DFT results

Task: estimate the r2SCAN ΔSCF result for Ge on Al's site next to O on N's site in wurtzite AlN [P63mc] (charge 0, atom: Al with 1 O at 1.81 Å and 3 N at 1.89 to 1.90 Å, 1.8 Å from the defect) (remark: such values missed their lab check, which had only other elements).
Answer: core-level Al 2p binding-energy shift (relative to the perfect crystal) 0.31 eV, initial-state part of the Al 2p shift (relative to the perfect crystal) 0.29 eV and final-state (screening) part of the Al 2p shift (relative to the perfect crystal) 0.02 eV

Q: What does r2SCAN+rVV10 give for a Mo atom (in Cl3MoO; bonded to O and 3 Cl, and to O and Ru of the surface) of reacted MoOCl4 (split into Cl3MoO (on O and Ru) and Cl (on Ru)) on Ru(0001)-(2×2) with 0.25 ML of O in hcp sites (coverage 0.99 per nm²) (remark: other products may be lower)?
A: The bond length Mo-O is 1.67 Å, the shortest bond length Mo-Cl is 2.30 Å, the longest bond length Mo-Cl is 2.48 Å, the bond length Mo-O (to the surface) is 2.36 Å, the bond length Mo-Ru (to the surface) is 2.48 Å and the height above the adsorbate-free surface's top heavy atom is 1.3 Å.

Task: estimate the transition-state theory on ωB97M(2)//PBE0-D3(BJ) result for the gas-phase reaction Ru(EtCp)2 + H2O → Ru(EtCp)(OH) + EtCpH (remark: not checked against measurements; the saddle lies below the separated products; the barrier from the reactants' complex may be much higher).
Answer: log10 of the rate per molecule in s⁻¹ under 100 Pa of the co-reactant (200 °C) -22.4, log10 of the rate per molecule in s⁻¹ under 100 Pa of the co-reactant (300 °C) -16.7 and log10 of the rate per molecule in s⁻¹ under 100 Pa of the co-reactant (400 °C) -13.7

Q: What does ωB97M-V//ωB97X-D3(BJ) give for gas-phase bond cleavage in GeH2F⁻ yielding GeHF + H⁻ (remark: not checked against measurements)?
A: The dissociation energy at 0 K is 3.06 eV.

Task: estimate the transition-state theory on optB88-vdW//r2SCAN+rVV10 result for the reaction [C5H14NSi]* + HfI4 → I* + [C5H14NSi]HfI3* at a full inhibitor layer of (dimethylamino)trimethylsilane (bound by SiMe3(NMe2) → SiC5H14N* + ½ H2; 2.0 per nm²) on clean (110) surface of tungsten (1.48 nm² cell, gas at 10 Pa) (remark: not checked against measurements; the product can fall back, so it assumes a further step that takes 1 s; the top may be a constrained point on the way into the layer; with estimated vibrations).
Answer: log10 of the net rate per site in s⁻¹, ignoring competing reactions (150 °C) -10.6, log10 of the net rate per site in s⁻¹, ignoring competing reactions (250 °C) -10.9 and log10 of the net rate per site in s⁻¹, ignoring competing reactions (350 °C) -11.4

Task: estimate the transition-state theory on r2SCAN+rVV10 result for H2 adsorbed on a-Si3N4 (4.3 NH2/nm², 4.3 NH/nm²) after the reaction N-H* + MoCl5 → N-MoCl4* + HCl (1.16 nm² cell) (remark: not checked against measurements; one patch of a glass that a learned potential made; the precursor's own reaction is doubtful; the slab has a lower form).
Answer: log10 of the prefactor of molecular desorption in s⁻¹ (250 °C) 12.6, log10 of the rate constant of molecular desorption in s⁻¹ (150 °C) 12.7, log10 of the rate constant of molecular desorption in s⁻¹ (250 °C) 12.7, log10 of the rate constant of molecular desorption in s⁻¹ (350 °C) 12.6 and log10 of the rate constant of molecular desorption in s⁻¹ (450 °C) 12.6

Task: estimate the CCSD(T)//ωB97X-D3(BJ) result for the gas-phase dissociation PH2Ph → PHPh + H (remark: not checked against measurements).
Answer: bond dissociation energy at 0 K 3.25 eV

Task: estimate the PBEsol ΔSCF on r2SCAN+rVV10 geometries result for a C atom (in C2H5O; bonded to 2 H, O and C) of reacted MeCHO (turned into C2H5O (with H from the slab, on Si)) on H–Si(100)(2×1) with one Si–H bond per dimer atom (coverage 0.85 per nm²) (remark: not checked against measurements; other products may be lower).
Answer: core-level C 1s binding-energy shift (relative to C bonded to H, O and C in gaseous MeCHO) -3.19 eV